HSE06 ΔSCF on r2SCAN+rVV10 geometries run on bare AlN(10-10), Ga atom (in C4H10Ga; bonded to 2 C, and to 2 N and Al of the surface) of reacted GaEt3 (split into C4H10Ga (on Al and N) and C2H5 (on Al)), coverage 1.08 per nm² (remark: not checked against measurements; other products may be lower) finished: ΔBE Ga 2p3/2 vs. isolated GaEt3 molecule (Ga bonded to 3 C) = -0.68 eV
harmonic transition-state theory on optB88-vdW//rev-vdW-DF2 run on Cl-loss step SiH2Cl* → SiH2* + Cl* on the ScSi(010) slab (Sc/Si-terminated, bulk cell edges c < a < b) (remark: the same calculation in rev-vdW-DF2 missed its lab check on barriers) finished: lg(k_fwd/s⁻¹) at 200 °C = 12.4, lg(k_fwd/s⁻¹) at 300 °C = 12.4, lg(k_fwd/s⁻¹) at 400 °C = 12.4, log10 of the backward rate constant in site⁻¹ s⁻¹ at 300 °C and unit coverages = 2.9
r2SCAN+rVV10 run on ZrS2 under ZrSSe (S-Zr-Se from the bottom), AbC AcB-stacked bilayer, sites lettered from the bottom, anions in capitals, strained to a common lattice (remark: not checked against measurements) finished: vacuum-aligned VBM at Γ (upper-side vacuum) = -6.194 eV, VBM weight on layer 1 from the bottom = 0.00 %, VBM weight on layer 2 from the bottom = 100 %, CB edge position (M point) vs. top vacuum level = -5.283 eV, CBM weight on layer 1 from the bottom = 92 %, CBM weight on layer 2 from the bottom = 8 %
RPBE//rev-vdW-DF2 run on CH2C(CH)CH2 on Al/Ru-terminated RuAl(110) (remark: the same calculation in rev-vdW-DF2 missed its lab check) finished: ΔEf [CH4(g)/H2(g) reference] = 4.87 eV
r²SCAN run on diamond-cubic Ge in Fd-3m, Si on Ge's site next to interstitial H, in its lowest form at each charge finished: E(+1/−1) - E_VBM = 0.10 eV, pressure coefficient of the energy separation from the VBM up to the (+1/-1) level = -29 meV/GPa, pressure coefficient of the (+1/-1) transition level relative to the conduction band, as depth below the CBM = 75 meV/GPa
LDA run on La-substituted polar orthorhombic HfO2 with La on 12.5% of cation sites and 3.12% of the O sites vacant to compensate it, (001) film at 0% biaxial strain, one quasi-random Hf28La4O62 cell, lowest unconstrained path found for polarization reversal in 32 formula units (remark: not checked against measurements) finished: polarisation switching barrier = 80.9 meV per formula unit
r2SCAN on r2SCAN+rVV10 geometries run on hydroxylated monoclinic ZrO2(001) surface (7.5 bridging OH/nm²), Cl atom (bonded to Zr of the surface; accepting an H bond from O) of reacted SiMe3Cl (split into C3H9Si (on O) and Cl (on Zr)), coverage 0.93 per nm² (remark: other products may be lower) finished: initial-state Bader charge of Cl (no core hole) = -0.73 e, Cl Bader charge (core-hole state, incl. hole charge) = 0.02 e, number of electrons gained by the adsorbate on core-hole formation from Bader analysis, which overestimates the charge transfer = 0.21
r2SCAN ΔSCF on r2SCAN+rVV10 geometries run on bare α-quartz SiO2(0001), closed by siloxane bridges, Si atom (in C3H9Si; bonded to 3 C, and to O of the surface) of the adsorbed product of the step SiMe3(NMe2) → SiMe3* + NMe2*, coverage 0.70 per nm² (remark: its lab check passed, but had no case like this; the product may have lower forms) finished: Si 2p3/2 BE (vs. E_vac of the adsorbate-free surface, one-point calibration to experiment) = 106.47 eV, ΔEB(Si 2p3/2) relative to the substrate line = -2.52 eV, Si 2p3/2 BE shift from the substrate line (initial-state part only) = -2.28 eV, final-state term of ΔEB(Si 2p3/2) relative to the substrate peak = -0.24 eV
GGA-PBEsol run on bare Co(0001), band of the N-H stretch of NH bonded to C and two Co (one mode per cell) at the reacting site after the step aniline → NHPh* + H* (aniline dissociates at a bond to H), 0.8 nm² cell (remark: such values missed their lab check in r2SCAN+rVV10; the product may have lower forms) finished: harmonic vibrational wavenumber ν̃ = 3251 cm^-1
r²SCAN run on HfO2 in Pca21, vacancy of Hf next to interstitial H, charge -1, C1 symmetry finished: d(H–O) at the defect = 0.978 Å, H...O separation between the hydrogen of the defect and the closest acceptor it points towards = 2.042 Å, d(O–O) at the defect = 1.487 Å, net spin magnetic moment = 0 μ_B
RPBE//rev-vdW-DF2 run on reaction Ir(EtCp)(cod)* → Ir(cod)* + (EtCp)* on Ir(211) precovered with 7.7 NH per nm², 1.82 nm² cell, cod: 1,5-cyclooctadiene (remark: an adsorbed state may be short-lived; the saddle has no imaginary mode on a rigid slab; DFT didn't follow the whole path; the reactant is unbound in this method, so this means little) finished: ETS − EIS, with the adsorbed reactant as initial state = 1.87 eV
HSE06 on r2SCAN+rVV10 geometries run on tetragonal (P42/nmc) ZrO2 with La on 6.25% of the cation sites and Nb on 6.25% of the cation sites, clamped to the polar phase's (001) plane at -2% biaxial strain, in its own lowest orientation, one quasi-random Zr28La2Nb2O64 cell (remark: not checked against measurements) finished: theoretical electronic band gap (counting any defect levels) = 4.81 eV